We ran hybrid DFT (HSE06) on a zinc atom occupying a lanthanum lattice site (Zn_La) in hexagonal lanthanum oxide (charge -2, spin 1/2, about Cs symmetry, nucleus: La with 7 O at 2.34 to 2.76 Å, 6.16 Å from the atom with the most spin) (remark: this charge is never the stable one; the isotropic part lacks core polarization) and found that its principal ¹³⁹La hyperfine value (smallest in size) is 30.3 MHz, its principal ¹³⁹La hyperfine value (middle in size) is 30.3 MHz and its principal ¹³⁹La hyperfine value (largest in size) is 30.9 MHz.